Relaxed structures from a DFT study of a Ga vacancy near the interface of pseudomorphic In0.5Ga0.5As on InP(001)

They can include metastable forms and reference structures, such as a clean host or a free molecule. Learned potentials proposed many of the starting structures, and made any amorphous part.

A periodic cell (As56Ga23In72P40, net moment 1 μB), relaxed in r2SCAN:
191
Lattice="11.8138 0 0 0 11.8138 0 0 0 35.5036" pbc="T T T"
As 4.356 1.607 0.783
As 10.259 1.607 0.785
As 1.513 4.376 0.787
As 7.421 4.373 0.782
As 4.354 7.514 0.783
As 10.264 7.514 0.786
As 1.514 10.278 0.782
As 7.418 10.294 0.79
In 11.793 0.038 2.223
In 5.888 0.056 2.242
In 5.891 5.951 2.224
In 11.797 5.951 2.235
Ga 2.938 2.997 2.261
Ga 8.84 2.998 2.265
Ga 2.933 8.902 2.263
Ga 8.842 8.911 2.259
As 1.576 1.506 3.702
As 7.479 1.531 3.732
As 4.283 4.502 3.709
As 10.182 4.501 3.717
As 1.576 7.421 3.722
As 7.483 7.427 3.703
As 4.278 10.403 3.712
As 10.187 10.407 3.715
Ga 2.919 0.052 5.19
Ga 8.829 0.056 5.197
In 5.892 3.05 5.197
In 11.789 2.999 5.158
Ga 2.938 5.964 5.195
Ga 8.832 5.981 5.189
In 5.885 8.92 5.17
In 11.786 8.919 5.182
As 4.29 1.538 6.624
As 10.186 1.548 6.646
As 1.557 4.489 6.632
As 7.451 4.576 6.684
As 10.187 7.447 6.664
As 4.293 7.452 6.657
As 1.553 10.399 6.665
As 7.475 10.387 6.654
In 5.865 0.058 8.105
In 11.745 0.051 8.137
Ga 2.928 3.015 8.077
Ga 8.825 3.06 8.08
In 11.79 5.965 8.118
Ga 2.931 8.921 8.121
Ga 8.828 8.917 8.146
In 5.9 6.085 8.224
As 1.555 1.549 9.539
As 7.467 1.581 9.512
As 4.283 4.498 9.546
As 10.177 4.514 9.591
As 1.558 7.443 9.592
As 4.311 10.37 9.581
As 10.136 10.397 9.632
As 7.441 7.62 9.764
Ga 2.937 0.065 10.962
In 5.862 3.007 10.999
In 11.786 3.004 11.027
Ga 2.957 5.964 11.027
Ga 8.686 0.07 11.061
Ga 8.796 5.98 11.059
In 11.781 8.937 11.059
In 5.982 9.281 11.366
As 4.359 1.431 12.445
As 4.372 7.427 12.45
As 10.223 1.454 12.455
As 1.626 4.436 12.472
As 7.499 4.427 12.491
As 1.635 10.358 12.477
As 10.268 7.351 12.577
In 6.095 11.434 13.398
Ga 2.989 2.902 13.889
Ga 8.858 2.884 13.909
In 5.903 5.908 13.935
Ga 2.998 8.834 13.925
As 8.776 8.845 13.911
In 11.81 11.78 13.923
In 0.058 5.827 14.037
As 7.464 1.254 15.167
As 4.429 10.322 15.274
As 1.625 1.448 15.381
As 4.349 4.346 15.383
As 10.234 4.306 15.408
As 1.666 7.358 15.415
As 10.27 10.177 15.416
As 7.585 7.32 15.462
In 5.949 2.769 16.755
Ga 3.006 5.837 16.834
Ga 8.831 11.735 16.755
Ga 3.034 11.753 16.758
In 0.04 2.876 16.905
Ga 8.934 5.784 16.879
In 0.072 8.745 16.944
In 5.915 8.859 16.857
As 7.447 4.384 18.249
As 4.394 1.318 18.29
As 10.275 1.281 18.262
As 1.57 4.477 18.315
As 4.422 7.234 18.291
As 10.297 7.213 18.35
As 1.605 10.392 18.281
As 7.473 10.382 18.311
In 8.886 2.871 19.848
In 2.987 2.898 19.86
In 0.038 5.843 19.945
In 5.947 5.815 19.88
In 2.995 8.807 19.858
In 8.877 8.81 19.881
In 0.029 11.748 19.887
In 5.93 11.766 19.913
P 1.486 1.447 21.352
P 7.399 1.449 21.373
P 10.356 4.34 21.363
P 4.462 4.359 21.364
P 7.392 7.334 21.355
P 1.505 7.366 21.372
P 4.461 10.268 21.37
P 10.371 10.268 21.366
In 2.983 5.864 22.834
In 8.882 5.855 22.829
In 2.97 11.771 22.827
In 8.886 11.769 22.835
In 0.022 2.901 22.869
In 5.931 2.912 22.873
In 0.026 8.819 22.874
In 5.929 8.804 22.864
P 4.436 1.435 24.325
P 10.345 1.434 24.333
P 1.496 4.402 24.323
P 7.403 4.404 24.333
P 4.44 7.342 24.334
P 10.346 7.339 24.323
P 1.497 10.314 24.332
P 7.403 10.303 24.323
In 2.968 2.926 25.811
In 8.876 2.925 25.815
In 0.016 5.877 25.81
In 5.924 5.879 25.818
In 2.969 8.834 25.815
In 8.877 8.829 25.81
In 0.015 11.786 25.818
In 5.921 11.782 25.806
P 1.482 1.461 27.291
P 7.386 1.457 27.288
P 4.436 4.413 27.291
P 10.345 4.414 27.291
P 1.48 7.366 27.29
P 7.39 7.367 27.292
P 4.439 10.321 27.291
P 10.343 10.318 27.291
In 0.008 2.943 28.775
In 5.914 2.942 28.774
In 2.961 5.896 28.776
In 8.869 5.896 28.776
In 0.007 8.848 28.775
In 5.915 8.85 28.774
In 2.962 11.804 28.775
In 8.867 11.802 28.774
P 4.422 1.485 30.253
P 10.329 1.484 30.251
P 1.48 4.423 30.253
P 7.387 4.423 30.252
P 4.423 7.392 30.252
P 10.329 7.392 30.254
P 1.48 10.33 30.252
P 7.387 10.329 30.253
In 0 0.007 31.717
In 5.907 0.007 31.716
In 0 5.913 31.717
In 5.907 5.915 31.718
In 2.953 2.96 31.758
In 8.861 2.961 31.756
In 2.954 8.867 31.757
In 8.86 8.867 31.759
P 1.46 1.472 33.218
P 7.368 1.472 33.214
P 4.427 4.471 33.217
P 10.334 4.471 33.217
P 1.462 7.377 33.215
P 7.367 7.381 33.221
P 4.427 10.378 33.217
P 10.333 10.378 33.218
In 2.946 0.024 34.73
In 8.851 0.027 34.727
In 5.9 2.977 34.676
In 11.806 2.977 34.68
In 2.945 5.931 34.729
In 8.854 5.932 34.73
In 5.899 8.889 34.682
In 11.806 8.882 34.675

A periodic cell (As56Ga23In72P40, net moment 1 μB), relaxed in r2SCAN:
191
Lattice="11.8138 0 0 0 11.8138 0 0 0 35.5036" pbc="T T T"
As 4.403 1.533 0.787
As 10.308 1.536 0.782
As 1.56 4.302 0.782
As 7.471 4.302 0.784
As 4.402 7.445 0.781
As 10.313 7.43 0.79
As 1.562 10.209 0.782
As 7.466 10.209 0.785
In 0.029 5.853 2.242
In 5.936 5.871 2.222
In 0.024 11.772 2.223
In 5.933 11.772 2.235
Ga 2.978 2.912 2.261
Ga 8.889 2.911 2.265
Ga 2.982 8.821 2.263
Ga 8.887 8.812 2.258
As 1.633 1.407 3.709
As 7.548 1.408 3.716
As 4.34 4.403 3.702
As 10.251 4.379 3.731
As 1.639 7.32 3.712
As 7.542 7.316 3.714
As 4.34 10.302 3.721
As 10.247 10.296 3.703
In 0.024 2.86 5.196
In 5.941 2.909 5.157
Ga 2.998 5.858 5.19
Ga 8.9 5.854 5.196
In 0.031 8.803 5.169
In 5.944 8.804 5.181
Ga 8.898 11.742 5.19
Ga 2.978 11.759 5.195
As 4.359 1.421 6.631
As 1.626 4.372 6.623
As 7.543 4.361 6.645
As 10.279 1.334 6.683
As 4.364 7.324 6.665
As 10.254 7.336 6.654
As 1.623 10.271 6.657
As 7.543 10.276 6.664
Ga 8.904 2.85 8.079
Ga 2.988 2.895 8.076
In 0.051 5.851 8.104
In 5.986 5.858 8.138
Ga 2.986 8.803 8.12
Ga 8.902 8.806 8.145
In 5.939 11.758 8.118
In 0.016 11.639 8.222
As 1.633 1.411 9.545
As 10.263 4.328 9.511
As 4.361 4.361 9.539
As 7.552 1.396 9.591
As 7.596 7.325 9.633
As 1.605 7.353 9.58
As 4.359 10.28 9.592
As 10.287 10.106 9.761
In 0.055 2.903 10.999
In 5.942 2.905 11.027
Ga 2.979 5.845 10.962
Ga 2.959 11.76 11.027
Ga 9.044 5.836 11.062
In 5.951 8.786 11.059
Ga 8.934 11.745 11.059
In 11.749 8.446 11.363
As 1.557 4.48 12.445
As 1.544 10.298 12.45
As 4.289 1.474 12.472
As 10.23 1.484 12.49
As 7.505 4.454 12.456
As 4.281 7.366 12.476
As 7.462 10.373 12.577
In 11.63 6.288 13.395
In 0.012 0.002 13.935
Ga 2.926 3.009 13.889
Ga 8.871 3.026 13.909
In 5.92 5.944 13.923
Ga 2.917 8.89 13.925
As 8.954 8.879 13.911
In 5.857 0.083 14.036
As 10.265 4.656 15.167
As 1.484 7.4 15.271
As 1.566 1.564 15.382
As 7.495 1.604 15.408
As 4.29 4.463 15.381
As 7.46 7.547 15.415
As 4.249 10.365 15.415
As 10.145 10.405 15.463
Ga 2.909 0.073 16.833
In 11.78 3.14 16.756
Ga 2.88 5.971 16.756
Ga 8.899 5.988 16.754
Ga 8.795 0.126 16.879
In 5.876 3.034 16.904
In 0.001 8.863 16.856
In 5.844 8.979 16.944
As 10.282 1.525 18.249
As 4.346 1.433 18.314
As 1.522 4.592 18.29
As 7.454 4.629 18.262
As 4.309 7.332 18.28
As 10.256 7.342 18.31
As 1.494 10.489 18.29
As 7.433 10.51 18.35
In 8.842 3.039 19.848
In 5.877 0.067 19.945
In 11.782 0.094 19.879
In 2.928 3.012 19.859
In 5.886 5.975 19.886
In 11.8 5.957 19.913
In 2.92 8.916 19.857
In 8.852 8.913 19.881
P 1.454 1.55 21.363
P 7.373 1.57 21.363
P 4.429 4.463 21.351
P 10.331 4.461 21.372
P 1.455 7.456 21.369
P 7.357 7.455 21.366
P 4.41 10.357 21.371
P 10.338 10.389 21.354
In 2.932 0.046 22.833
In 8.847 0.054 22.829
In 2.945 5.952 22.827
In 8.843 5.955 22.834
In 5.893 3.008 22.869
In 11.798 2.998 22.873
In 5.889 8.904 22.874
In 11.8 8.919 22.864
P 4.419 1.507 24.322
P 10.326 1.505 24.333
P 1.48 4.474 24.325
P 7.384 4.476 24.333
P 4.419 7.409 24.332
P 10.326 7.42 24.322
P 1.476 10.381 24.334
P 7.383 10.385 24.323
In 5.899 0.032 25.81
In 11.806 0.03 25.817
In 2.947 2.984 25.811
In 8.853 2.984 25.815
In 5.9 5.938 25.817
In 11.808 5.941 25.806
In 2.946 8.889 25.814
In 8.852 8.894 25.809
P 1.479 1.497 27.29
P 7.384 1.495 27.29
P 4.434 4.448 27.291
P 10.343 4.452 27.288
P 1.477 7.402 27.29
P 7.386 7.406 27.29
P 4.435 10.357 27.289
P 10.339 10.356 27.291
In 2.955 0.013 28.775
In 8.86 0.013 28.776
In 0.001 2.968 28.773
In 5.908 2.966 28.775
In 2.954 5.92 28.775
In 8.863 5.921 28.774
In 0 8.873 28.774
In 5.908 8.875 28.775
P 4.435 1.487 30.253
P 10.343 1.486 30.252
P 1.493 4.424 30.253
P 7.4 4.425 30.251
P 4.435 7.393 30.252
P 10.342 7.394 30.253
P 1.492 10.331 30.252
P 7.4 10.331 30.254
In 0.009 5.903 31.716
In 5.916 5.903 31.717
In 0.008 11.808 31.718
In 5.916 11.811 31.717
In 2.963 2.949 31.757
In 8.869 2.949 31.755
In 2.962 8.856 31.756
In 8.87 8.856 31.758
P 1.489 1.438 33.216
P 7.396 1.439 33.217
P 4.456 4.438 33.218
P 10.362 4.437 33.214
P 1.489 7.345 33.216
P 7.396 7.345 33.217
P 4.454 10.346 33.215
P 10.362 10.343 33.221
In 0.016 2.933 34.675
In 5.924 2.932 34.679
In 2.97 5.886 34.729
In 8.879 5.883 34.727
In 0.016 8.834 34.682
In 5.924 8.841 34.675
In 2.97 11.792 34.728
In 8.875 11.791 34.73

A periodic cell (As56Ga23In72P40, net moment 1 μB), relaxed in r2SCAN:
191
Lattice="11.8138 0 0 0 11.8138 0 0 0 35.5036" pbc="T T T"
As 4.383 1.554 0.775
As 10.293 1.55 0.778
As 1.543 4.32 0.776
As 7.449 4.32 0.775
As 4.384 7.459 0.776
As 10.289 7.46 0.774
As 1.542 10.227 0.774
As 7.45 10.225 0.776
Ga 8.864 2.927 2.25
In 0.001 5.881 2.214
In 5.91 5.88 2.218
Ga 2.958 8.836 2.25
In 0.005 11.784 2.222
In 5.911 11.788 2.213
Ga 2.959 2.928 2.253
Ga 8.866 8.833 2.254
As 1.612 1.427 3.704
As 7.517 1.425 3.7
As 4.313 4.414 3.707
As 10.218 4.415 3.701
As 1.607 7.334 3.698
As 7.516 7.33 3.706
As 4.312 10.324 3.7
As 10.222 10.314 3.708
In 0.001 2.913 5.154
In 5.91 2.908 5.159
Ga 2.95 5.868 5.179
Ga 8.864 5.861 5.187
In 0.005 8.81 5.166
In 5.907 8.822 5.153
Ga 2.961 11.776 5.186
Ga 8.866 11.773 5.179
As 10.232 1.428 6.637
As 1.591 4.383 6.638
As 7.509 4.367 6.647
As 4.313 7.345 6.632
As 1.594 10.295 6.638
As 7.503 10.29 6.634
As 4.33 1.429 6.651
As 10.237 7.318 6.651
Ga 2.948 2.902 8.099
Ga 8.87 2.882 8.117
In 5.895 5.846 8.088
In 11.804 5.819 8.142
Ga 2.95 8.814 8.102
Ga 8.872 8.812 8.087
In 0.007 11.769 8.118
In 5.92 11.757 8.127
As 7.505 7.324 9.535
As 1.596 1.435 9.586
As 7.527 1.401 9.611
As 10.242 4.3 9.626
As 4.312 4.368 9.563
As 1.578 7.339 9.571
As 4.311 10.282 9.581
As 10.225 10.277 9.571
In 5.902 2.886 11.038
Ga 2.933 5.843 11.007
Ga 8.818 5.806 10.984
In 5.89 8.754 11.014
Ga 2.943 11.764 11.047
In 0.021 8.844 11.062
Ga 8.915 11.745 11.084
In 11.8 2.789 11.163
As 10.18 7.295 12.45
As 4.328 1.408 12.508
As 1.569 4.405 12.497
As 7.509 4.357 12.492
As 4.298 7.303 12.473
As 7.484 10.239 12.507
As 1.565 10.344 12.539
As 10.28 1.241 12.696
Ga 2.945 2.92 13.938
Ga 8.883 2.881 13.95
In 5.893 5.839 13.934
Ga 2.948 8.825 13.896
In 0.018 5.901 14.017
As 9.003 8.884 13.979
In 5.926 11.786 14.042
In 11.734 11.439 14.379
As 7.492 7.416 15.324
As 1.576 1.481 15.402
As 4.28 4.41 15.419
As 10.215 4.39 15.412
As 1.54 7.505 15.423
As 4.271 10.306 15.416
As 7.541 1.478 15.454
In 11.696 9.362 16.524
Ga 2.925 5.975 16.83
Ga 8.935 5.993 16.81
Ga 2.963 0.066 16.866
In 0.028 2.964 16.917
In 5.939 2.997 16.912
In 5.935 8.93 16.892
Ga 8.994 11.773 16.851
As 10.356 7.549 18.103
As 4.389 1.442 18.335
As 1.541 4.588 18.313
As 7.483 4.621 18.286
As 4.387 7.328 18.29
As 1.522 10.494 18.296
As 7.459 10.495 18.326
As 10.276 1.448 18.365
In 11.807 6.082 19.803
In 2.952 8.915 19.836
In 8.882 8.9 19.835
In 0.023 0.065 19.936
In 5.914 0.055 19.942
In 2.958 3.017 19.881
In 8.877 3.055 19.888
In 5.92 5.959 19.916
P 10.377 4.553 21.323
P 1.486 1.565 21.389
P 7.398 1.567 21.371
P 4.454 4.462 21.374
P 1.479 7.47 21.352
P 7.399 7.461 21.358
P 4.427 10.363 21.369
P 10.352 10.359 21.363
In 2.959 0.051 22.843
In 8.877 0.051 22.824
In 0.003 3.052 22.839
In 2.956 5.962 22.82
In 8.873 5.971 22.834
In 5.919 3.002 22.879
In 0.008 8.915 22.866
In 5.917 8.913 22.857
P 4.438 1.513 24.335
P 10.349 1.538 24.305
P 1.494 4.493 24.328
P 7.407 4.488 24.327
P 4.437 7.423 24.319
P 10.347 7.428 24.335
P 1.489 10.389 24.334
P 7.401 10.393 24.321
In 5.918 0.037 25.811
In 0.003 0.055 25.797
In 2.958 2.995 25.806
In 8.87 2.993 25.805
In 5.913 5.948 25.804
In 0.007 5.95 25.813
In 2.963 8.899 25.806
In 8.867 8.906 25.808
P 1.486 1.511 27.286
P 7.397 1.51 27.286
P 4.443 4.464 27.285
P 10.351 4.462 27.288
P 1.489 7.418 27.29
P 7.393 7.418 27.285
P 4.444 10.368 27.288
P 10.35 10.38 27.282
In 2.959 0.025 28.766
In 8.867 0.027 28.77
In 0.006 2.979 28.769
In 5.914 2.978 28.765
In 2.961 5.932 28.769
In 8.866 5.932 28.767
In 0.006 8.891 28.762
In 5.914 8.884 28.768
P 4.436 1.502 30.246
P 10.343 1.503 30.25
P 1.494 4.44 30.248
P 7.4 4.439 30.247
P 4.436 7.409 30.249
P 10.343 7.411 30.244
P 1.493 10.348 30.247
P 7.4 10.347 30.247
In 0.005 0.009 31.709
In 5.912 0.009 31.708
In 2.959 2.962 31.748
In 8.865 2.963 31.749
In 0.004 5.917 31.706
In 5.912 5.915 31.708
In 2.958 8.87 31.748
In 8.866 8.869 31.747
P 1.481 1.455 33.21
P 7.388 1.454 33.211
P 4.446 4.455 33.21
P 10.354 4.455 33.211
P 1.48 7.362 33.21
P 7.388 7.361 33.209
P 4.446 10.361 33.211
P 10.353 10.361 33.21
In 0.004 2.945 34.668
In 5.91 2.946 34.666
In 2.957 5.899 34.719
In 8.863 5.899 34.718
In 0.003 8.853 34.667
In 5.911 8.852 34.666
In 2.957 11.807 34.719
In 8.865 11.805 34.72

A periodic cell (As56Ga23In72P40, charge -1), relaxed in r2SCAN:
191
Lattice="11.8138 0 0 0 11.8138 0 0 0 35.5036" pbc="T T T"
As 4.342 1.604 0.783
As 10.246 1.606 0.786
As 1.499 4.375 0.786
As 7.407 4.373 0.784
As 4.34 7.512 0.784
As 10.249 7.512 0.786
As 1.5 10.278 0.783
As 7.398 10.294 0.787
In 11.777 0.036 2.233
In 5.876 5.949 2.234
In 11.779 5.946 2.242
In 5.866 0.048 2.253
Ga 2.921 2.993 2.265
Ga 8.825 2.996 2.273
Ga 2.917 8.899 2.271
Ga 8.823 8.911 2.259
As 1.56 1.505 3.705
As 7.466 1.521 3.729
As 4.267 4.494 3.71
As 10.164 4.5 3.723
As 1.556 7.419 3.723
As 7.464 7.434 3.703
As 4.253 10.399 3.723
As 10.167 10.402 3.713
Ga 2.888 0.045 5.211
Ga 8.813 0.048 5.209
In 5.873 3.032 5.2
In 11.769 2.992 5.169
Ga 2.919 5.958 5.198
Ga 8.812 5.989 5.197
In 5.868 8.922 5.188
In 11.762 8.916 5.191
As 4.28 1.518 6.631
As 1.538 4.486 6.632
As 10.172 1.537 6.654
As 7.435 4.566 6.664
As 4.268 7.447 6.656
As 10.161 7.457 6.678
As 1.502 10.405 6.682
As 7.459 10.387 6.669
In 5.862 0.06 8.146
Ga 2.907 2.996 8.074
Ga 8.799 3.054 8.077
In 11.769 5.967 8.122
Ga 2.899 8.925 8.117
In 11.678 0.026 8.2
In 5.88 6.06 8.207
Ga 8.809 8.929 8.191
As 1.548 1.528 9.538
As 7.474 1.595 9.525
As 4.247 4.496 9.531
As 10.173 4.497 9.585
As 1.524 7.451 9.596
As 4.299 10.334 9.579
As 7.414 7.571 9.748
As 10.029 10.444 9.73
Ga 2.948 0.051 10.966
In 5.834 3.011 10.981
In 11.8 3.004 11.027
Ga 2.906 5.935 11.024
Ga 8.781 5.954 11.052
In 11.74 8.961 11.057
Ga 8.554 0.135 11.274
In 5.895 9.133 11.385
As 4.412 1.379 12.444
As 10.261 1.503 12.473
As 1.628 4.407 12.485
As 7.496 4.404 12.492
As 4.295 7.347 12.471
As 1.631 10.349 12.473
As 10.254 7.342 12.569
In 6.423 11.431 13.067
Ga 3.026 2.86 13.883
Ga 8.877 2.888 13.941
In 5.904 5.887 13.932
As 8.767 8.845 13.908
Ga 3.03 8.868 13.943
In 0.006 11.79 13.918
In 0.072 5.837 14.032
As 7.464 1.245 15.156
As 4.529 10.413 15.155
As 1.645 1.434 15.389
As 4.355 4.328 15.39
As 10.247 4.331 15.42
As 1.678 7.375 15.413
As 10.272 10.183 15.412
As 7.572 7.325 15.46
Ga 3.086 11.715 16.712
Ga 8.833 11.753 16.745
In 5.967 2.753 16.751
Ga 3.012 5.841 16.823
In 5.883 8.906 16.8
In 0.054 2.877 16.891
Ga 8.934 5.801 16.877
In 0.075 8.754 16.937
As 7.453 4.389 18.247
As 4.394 1.311 18.283
As 10.29 1.286 18.262
As 1.576 4.481 18.311
As 4.435 7.25 18.27
As 1.622 10.397 18.267
As 7.472 10.38 18.295
As 10.299 7.226 18.353
In 2.996 2.897 19.845
In 8.895 2.875 19.837
In 3 8.807 19.839
In 0.041 5.847 19.934
In 5.951 5.827 19.861
In 8.874 8.822 19.871
In 0.045 11.75 19.873
In 5.936 11.767 19.897
P 1.493 1.452 21.35
P 7.403 1.451 21.367
P 10.36 4.345 21.362
P 4.466 4.367 21.355
P 7.393 7.341 21.352
P 1.509 7.37 21.367
P 4.464 10.269 21.363
P 10.376 10.276 21.36
In 2.985 5.865 22.823
In 8.883 5.859 22.82
In 2.975 11.772 22.816
In 8.889 11.773 22.825
In 0.025 2.903 22.861
In 5.933 2.916 22.859
In 0.027 8.822 22.862
In 5.928 8.808 22.857
P 4.438 1.439 24.32
P 10.346 1.438 24.331
P 1.497 4.406 24.321
P 7.403 4.407 24.329
P 4.439 7.344 24.332
P 10.346 7.343 24.32
P 1.497 10.317 24.328
P 7.403 10.307 24.319
In 2.967 2.926 25.804
In 8.874 2.928 25.809
In 0.014 5.879 25.803
In 5.921 5.88 25.811
In 2.966 8.835 25.808
In 8.875 8.832 25.803
In 0.014 11.787 25.811
In 5.92 11.785 25.8
P 1.479 1.463 27.289
P 7.383 1.46 27.286
P 4.433 4.414 27.288
P 10.342 4.417 27.289
P 1.477 7.368 27.288
P 7.387 7.37 27.289
P 4.435 10.324 27.288
P 10.34 10.32 27.288
In 0.003 2.943 28.771
In 5.909 2.942 28.771
In 2.955 5.896 28.772
In 8.864 5.898 28.773
In 0.001 8.849 28.772
In 5.91 8.851 28.771
In 2.956 11.804 28.772
In 8.862 11.803 28.771
P 10.323 1.486 30.25
P 7.38 4.425 30.25
P 4.416 7.393 30.25
P 4.416 1.486 30.252
P 1.474 4.424 30.252
P 10.322 7.393 30.253
P 1.473 10.331 30.25
P 7.38 10.331 30.252
In 5.897 0.006 31.717
In 11.804 0.006 31.717
In 5.898 5.914 31.718
In 11.805 5.912 31.717
In 2.944 2.959 31.758
In 8.851 2.961 31.755
In 2.944 8.866 31.756
In 8.85 8.867 31.759
P 1.45 1.471 33.217
P 7.357 1.474 33.213
P 4.417 4.471 33.216
P 10.323 4.47 33.216
P 1.451 7.378 33.215
P 7.357 7.38 33.219
P 4.415 10.377 33.214
P 10.322 10.379 33.218
In 2.933 0.021 34.733
In 8.837 0.026 34.732
In 5.888 2.975 34.681
In 11.793 2.975 34.683
In 2.933 5.929 34.733
In 8.842 5.93 34.733
In 5.885 8.886 34.684
In 11.793 8.88 34.68

A periodic cell (As56Ga23In72P40, charge -2, net moment 1 μB), relaxed in r2SCAN:
191
Lattice="11.8138 0 0 0 11.8138 0 0 0 35.5036" pbc="T T T"
As 4.346 1.594 0.783
As 10.251 1.595 0.787
As 1.502 4.367 0.787
As 7.411 4.364 0.785
As 4.345 7.5 0.785
As 10.254 7.499 0.784
As 1.504 10.269 0.784
As 7.403 10.284 0.787
In 11.778 0.021 2.242
In 5.877 5.934 2.242
In 11.78 5.932 2.248
In 5.865 0.033 2.256
Ga 2.922 2.98 2.269
Ga 8.825 2.98 2.276
Ga 2.92 8.886 2.275
Ga 8.828 8.895 2.261
As 1.564 1.49 3.708
As 7.467 1.501 3.728
As 4.268 4.474 3.713
As 10.166 4.481 3.722
As 1.56 7.404 3.723
As 7.467 7.42 3.704
As 4.255 10.383 3.725
As 10.173 10.376 3.716
Ga 2.887 0.026 5.221
Ga 8.81 0.017 5.206
In 5.869 3.003 5.208
In 11.767 2.971 5.178
Ga 2.921 5.941 5.204
Ga 8.811 5.967 5.2
In 5.868 8.902 5.196
In 11.775 8.898 5.207
As 4.282 1.488 6.644
As 10.174 1.493 6.641
As 1.541 4.464 6.633
As 7.433 4.537 6.658
As 4.264 7.431 6.657
As 10.165 7.433 6.673
As 1.515 10.386 6.699
As 7.453 10.37 6.674
Ga 2.902 2.969 8.085
Ga 8.792 2.998 8.056
In 11.77 5.944 8.128
In 5.843 0.014 8.182
In 5.871 6.032 8.199
Ga 2.925 8.919 8.153
Ga 8.807 8.902 8.191
In 11.675 11.811 8.216
As 1.55 1.495 9.549
As 7.47 1.559 9.529
As 10.179 4.419 9.537
As 4.239 4.477 9.532
As 1.519 7.441 9.595
As 7.414 7.531 9.725
As 4.346 10.268 9.659
As 10.019 10.415 9.735
Ga 2.944 0.002 10.982
In 5.831 2.987 10.978
In 11.797 2.973 11.039
Ga 2.901 5.931 11.024
Ga 8.791 5.878 10.977
In 11.72 8.928 11.078
Ga 8.535 0.101 11.307
In 6.04 9.08 11.519
As 4.373 1.391 12.444
As 10.257 1.483 12.491
As 1.611 4.411 12.485
As 7.48 4.397 12.473
As 10.222 7.231 12.484
As 4.29 7.342 12.471
As 1.588 10.349 12.499
In 6.35 11.489 13.175
As 8.558 8.646 13.608
Ga 2.998 2.871 13.89
Ga 8.869 2.9 13.925
In 5.857 5.842 13.932
Ga 3.004 8.859 13.932
In 0.058 5.848 14.036
In 11.776 11.769 14.001
As 7.481 1.287 15.197
As 4.499 10.406 15.169
As 1.638 1.447 15.39
As 4.311 4.325 15.407
As 10.239 4.337 15.421
As 7.529 7.288 15.392
As 1.635 7.414 15.428
As 10.175 10.203 15.377
Ga 3.078 11.745 16.725
Ga 8.914 11.786 16.746
In 5.967 2.792 16.76
Ga 2.99 5.881 16.818
In 5.927 8.917 16.772
In 0.054 2.893 16.897
Ga 8.934 5.843 16.852
In 0.022 8.886 16.89
As 7.46 4.43 18.249
As 4.404 1.334 18.292
As 10.291 1.343 18.309
As 1.574 4.507 18.317
As 4.443 7.284 18.253
As 10.314 7.269 18.324
As 1.631 10.421 18.284
As 7.489 10.417 18.279
In 2.998 2.921 19.84
In 3.017 8.835 19.833
In 8.875 8.842 19.847
In 8.902 2.933 19.856
In 0.035 5.888 19.917
In 5.949 5.86 19.85
In 0.053 11.781 19.876
In 5.95 11.78 19.89
P 1.501 1.48 21.363
P 7.407 1.479 21.368
P 4.47 4.393 21.354
P 10.368 4.396 21.382
P 1.517 7.396 21.363
P 7.396 7.369 21.351
P 4.474 10.295 21.373
P 10.377 10.296 21.356
In 2.987 5.889 22.816
In 8.883 5.898 22.825
In 2.983 11.796 22.816
In 8.894 11.796 22.814
In 0.029 2.934 22.859
In 5.936 2.938 22.855
In 0.032 8.847 22.852
In 5.937 8.832 22.856
P 4.445 1.462 24.327
P 10.352 1.459 24.331
P 1.505 4.429 24.327
P 7.407 4.429 24.331
P 4.445 7.363 24.333
P 10.355 7.372 24.328
P 1.503 10.337 24.329
P 7.413 10.33 24.323
In 2.972 2.945 25.804
In 8.877 2.945 25.804
In 0.018 5.899 25.802
In 5.924 5.897 25.81
In 2.97 8.851 25.804
In 8.882 8.855 25.805
In 0.018 11.805 25.807
In 5.927 11.803 25.798
P 1.485 1.477 27.291
P 7.39 1.474 27.289
P 4.439 4.429 27.294
P 10.348 4.431 27.29
P 1.483 7.383 27.291
P 7.393 7.385 27.29
P 4.441 10.337 27.288
P 10.348 10.338 27.295
In 2.96 0 28.771
In 8.866 0.001 28.773
In 0.006 2.954 28.77
In 5.913 2.952 28.771
In 2.959 5.907 28.773
In 8.867 5.908 28.771
In 0.006 8.86 28.773
In 5.913 8.861 28.77
P 4.421 1.492 30.253
P 10.329 1.493 30.252
P 1.479 4.43 30.253
P 7.386 4.432 30.251
P 4.423 7.4 30.252
P 10.328 7.4 30.254
P 1.48 10.338 30.253
P 7.386 10.338 30.253
In 5.9 0.008 31.719
In 11.807 0.008 31.719
In 5.901 5.916 31.719
In 11.807 5.914 31.719
In 2.946 2.961 31.759
In 8.855 2.964 31.756
In 2.948 8.869 31.757
In 8.853 8.869 31.761
P 1.455 1.47 33.218
P 7.363 1.473 33.213
P 4.421 4.47 33.217
P 10.328 4.468 33.217
P 1.457 7.377 33.215
P 7.362 7.378 33.22
P 4.42 10.376 33.217
P 10.327 10.377 33.219
In 2.935 0.015 34.736
In 8.838 0.021 34.734
In 5.889 2.969 34.684
In 11.795 2.97 34.687
In 2.934 5.924 34.736
In 8.844 5.923 34.735
In 5.888 8.88 34.688
In 11.796 8.874 34.683
